Calculated properties

| compound | case | theory | remark | internal electric field along the film normal (positive along the polarization) [MV/cm] |
|---|---|---|---|---|
| RuAl(110)/Pca2_1-Hf0.5Zr0.5O2(001)/RuAl(110) heterostructure under short-circuit boundary conditions | 10 cation planes thick, ordered alloy, CsCl-type RuAl strained to fit the film, abrupt single-domain model, polarization counted from cubic fluorite | TASK on r²SCAN+rVV10 geometries | not checked against measurements | 0.2 |
| a shorted capacitor of wurtzite Al0.67Sc0.33N (0001) between Mo(110) electrodes | 8 cation planes thick, ordered alloy with zigzag chains of the rarer cation, bcc Mo strained to fit the film, single domain, with 1/3 F added for each outermost cation at its top interface, polarized away from the top interface | PBEsol on r²SCAN+rVV10 geometries | not checked against measurements; an interface reacted | 1.6 |